Calculated properties

## KPt2Zn2 (I4/mmm, No. 139)
r²SCAN, for the best-conducting or the mean polarisation results
lowest plasmon energy (best-conducting or mean polarization): 6.81 eV

## CaSn2S4 (Cmmm, No. 65)
r²SCAN+rVV10, for the best-conducting or the mean polarisation results
remark: above a zero of ε1 at 2.17 eV that is too damped to count
lowest plasmon energy (best-conducting or mean polarization): 16.55 eV

## Sr3C6F5 (P-6m2, No. 187)
r²SCAN, for the best-conducting or the mean polarisation results
lowest plasmon energy (best-conducting or mean polarization): 2.37 eV

## Cu14ZnSi4 (I-42d)
r²SCAN, for the best-conducting or the mean polarisation results
lowest plasmon energy (best-conducting or mean polarization): 17.01 eV

## KMo4O6 (P4/mbm, No. 127)
r²SCAN, for the best-conducting or the mean polarisation results
lowest plasmon energy (best-conducting or mean polarization): 0.92 eV

## Pd2Cu5Be5 (P-3m1)
r²SCAN, for the best-conducting or the mean polarisation results
remark: above a zero of ε1 at 4.08 eV that is too damped to count
lowest plasmon energy (best-conducting or mean polarization): 16.05 eV

## In3Ta2O6 (C2/m)
r²SCAN+rVV10, for the best-conducting or the mean polarisation results
lowest plasmon energy (best-conducting or mean polarization): 3.68 eV

## CuAl4 (P4/nmm, No. 129)
r²SCAN, for the best-conducting or the mean polarisation results
lowest plasmon energy (best-conducting or mean polarization): 16.15 eV